{"formula": "monoclinic HfO2", "case": "titanium–hydrogen defect pair (Ti_{Hf}–H_{i}), net spin 0 μB at charge -1 and 1 μB at charge -2, in a metastable form at charge -1", "xc": "hybrid DFT (HSE06)", "remark": "one charge is never the lowest (negative U); the pair isn't bound at some charges; such barriers missed their lab check, and real ones can be far lower", "classical electron capture barrier at charge -1 from the configuration coordinate diagram [eV]": 0.12, "Marcus barrier for electron capture in charge state -1 [eV]": 0.13}